crystal, case, functional, remark, "segregation energy at the most stable site, relative to an interstitial site in bulk Rh (negative = favorable segregation) [eV]"
H at the Σ3 (112)[1-10] symmetric tilt grain boundary in fcc Rh, one solute atom per 0.71 nm², r2SCAN, this method missed its lab check, -0.29